First-principles data

Ag8Si (I4/mmm); r2SCAN meta-GGA; interband ε2 (3 eV): 4.1; interband ε2 (5 eV): 4.1
Ba4IrSe (C2/m); r2SCAN+rVV10; interband ε2 (0.5 eV): 24; interband ε2 (0.75 eV): 17; interband ε2 (1 eV): 10; interband ε2 (1.25 eV): 7.6; interband ε2 (1.5 eV): 4.2; interband ε2 (2 eV): 4.6
Li2SrCu2As2 (R-3m); r2SCAN meta-GGA; interband ε2 (0.5 eV): 1.2; interband ε2 (0.75 eV): 0.07; interband ε2 (1 eV): 0.15; interband ε2 (1.25 eV): 0.45; interband ε2 (1.5 eV): 3.1; interband ε2 (2 eV): 11
La2MnGa6 (Fm-3m); r2SCAN meta-GGA; interband ε2 (3 eV): 13; interband ε2 (5 eV): 10
CaY2Zn3 (P4/mmm); r2SCAN meta-GGA; interband ε2 (3 eV): 12; interband ε2 (5 eV): 4.4
Ba5AgAu4 (P4/mmm); r2SCAN meta-GGA; interband ε2 (0.5 eV): 4.3; interband ε2 (0.75 eV): 1.8; interband ε2 (1 eV): 3.5; interband ε2 (1.25 eV): 5.1; interband ε2 (1.5 eV): 6.5; interband ε2 (2 eV): 5.9
CaScZn4 (Pmmm); r2SCAN meta-GGA; interband ε2 (0.5 eV): 78; interband ε2 (0.75 eV): 53; interband ε2 (1 eV): 32; interband ε2 (1.25 eV): 20; interband ε2 (1.5 eV): 15; interband ε2 (2 eV): 12
Th2PtP2 (P6_3/mmc); r2SCAN meta-GGA; interband ε2 (3 eV): 9.9; interband ε2 (5 eV): 13
BaPt2In2 (I4/mmm); r2SCAN meta-GGA; interband ε2 (0.5 eV): 42; interband ε2 (0.75 eV): 45; interband ε2 (1 eV): 44; interband ε2 (1.25 eV): 22; interband ε2 (1.5 eV): 19; interband ε2 (2 eV): 9.8
DyCuAs2 (P4/nmm); r2SCAN meta-GGA; interband ε2 (3 eV): 13; interband ε2 (5 eV): 7.8
Mg6CrVO8 (P4/mmm); r2SCAN+U; interband ε2 (0.5 eV): 2.4; interband ε2 (0.75 eV): 2.7; interband ε2 (1 eV): 0.95; interband ε2 (1.25 eV): 0.28; interband ε2 (1.5 eV): 0.06; interband ε2 (2 eV): 0.13
Sr2PdPt3Sn4 (P-4m2); r2SCAN meta-GGA; interband ε2 (0.5 eV): 51; interband ε2 (0.75 eV): 59; interband ε2 (1 eV): 40; interband ε2 (1.25 eV): 25; interband ε2 (1.5 eV): 20; interband ε2 (2 eV): 11
4H-BaCrO3 (P6_3/mmc); r2SCAN+U; interband ε2 (0.5 eV): 8.5; interband ε2 (0.75 eV): 5.3; interband ε2 (1 eV): 3.3; interband ε2 (1.25 eV): 2.0; interband ε2 (1.5 eV): 3.8; interband ε2 (2 eV): 1.6
Ca3AgGa3Ge2 (P-62m); r2SCAN meta-GGA; interband ε2 (0.5 eV): 6.9; interband ε2 (0.75 eV): 12; interband ε2 (1 eV): 23; interband ε2 (1.25 eV): 45; interband ε2 (1.5 eV): 31; interband ε2 (2 eV): 35
NbNiZn (P63/mmc); r2SCAN meta-GGA; interband ε2 (0.5 eV): 13; interband ε2 (0.75 eV): 21; interband ε2 (1 eV): 39; interband ε2 (1.25 eV): 54; interband ε2 (1.5 eV): 43; interband ε2 (2 eV): 34
Pd5B (Cm); r2SCAN meta-GGA; interband ε2 (3 eV): 10; interband ε2 (5 eV): 5.3
WBe12 (I4/mmm); r2SCAN meta-GGA; interband ε2 (0.5 eV): 49; interband ε2 (0.75 eV): 55; interband ε2 (1 eV): 38; interband ε2 (1.25 eV): 32; interband ε2 (1.5 eV): 30; interband ε2 (2 eV): 14
Ca5PdGa2 (I4/mcm); r2SCAN meta-GGA; interband ε2 (3 eV): 4.8; interband ε2 (5 eV): 4.4
Ir4PdGa5 (P4/mmm); r2SCAN meta-GGA; interband ε2 (3 eV): 11; interband ε2 (5 eV): 7.9
LiMg2In3 (Cmmm); r2SCAN meta-GGA; interband ε2 (3 eV): 11; interband ε2 (5 eV): 1.4
CaCu5Ga7 (Imm2); r2SCAN meta-GGA; interband ε2 (3 eV): 15; interband ε2 (5 eV): 6.7
AgNiF2 (R-3m); r2SCAN+U+rVV10; interband ε2 (0.5 eV): 0.56; interband ε2 (0.75 eV): 3.8; interband ε2 (1 eV): 1.8; interband ε2 (1.25 eV): 0.81; interband ε2 (1.5 eV): 0.47; interband ε2 (2 eV): 0.25
Ca2AgGa (Fm-3m); r2SCAN meta-GGA; interband ε2 (0.5 eV): 74; interband ε2 (0.75 eV): 24; interband ε2 (1 eV): 11; interband ε2 (1.25 eV): 6.1; interband ε2 (1.5 eV): 4.9; interband ε2 (2 eV): 5.6
Ba3Pt2 (P-3m1); r2SCAN meta-GGA; interband ε2 (0.5 eV): 30; interband ε2 (0.75 eV): 26; interband ε2 (1 eV): 15; interband ε2 (1.25 eV): 14; interband ε2 (1.5 eV): 7.7; interband ε2 (2 eV): 4.4
MgAg4Al3 (C2/m); r2SCAN meta-GGA; interband ε2 (3 eV): 15; interband ε2 (5 eV): 2.3
Ag4Au (C2/m); r2SCAN meta-GGA; interband ε2 (3 eV): 2.0; interband ε2 (5 eV): 4.2
RhPd2Pt (P4/mmm); r2SCAN meta-GGA; interband ε2 (0.5 eV): 154; interband ε2 (0.75 eV): 99; interband ε2 (1 eV): 53; interband ε2 (1.25 eV): 41; interband ε2 (1.5 eV): 34; interband ε2 (2 eV): 22
Hf3Ni2RhGa3 (P-62m); r2SCAN meta-GGA; interband ε2 (0.5 eV): 26; interband ε2 (0.75 eV): 30; interband ε2 (1 eV): 23; interband ε2 (1.25 eV): 11; interband ε2 (1.5 eV): 18; interband ε2 (2 eV): 19
HfNi2P2 (P-3m1); r2SCAN meta-GGA; interband ε2 (3 eV): 13; interband ε2 (5 eV): 9.9
Ti2Ta2Nb5 (P-1); r2SCAN meta-GGA; interband ε2 (3 eV): 17; interband ε2 (5 eV): 16
Ca5In2Sn (I4/mcm); r2SCAN meta-GGA; interband ε2 (0.5 eV): 38; interband ε2 (0.75 eV): 26; interband ε2 (1 eV): 16; interband ε2 (1.25 eV): 17; interband ε2 (1.5 eV): 20; interband ε2 (2 eV): 16
SrCaMgIn (F-43m); r2SCAN meta-GGA; interband ε2 (0.5 eV): 63; interband ε2 (0.75 eV): 30; interband ε2 (1 eV): 20; interband ε2 (1.25 eV): 14; interband ε2 (1.5 eV): 13; interband ε2 (2 eV): 19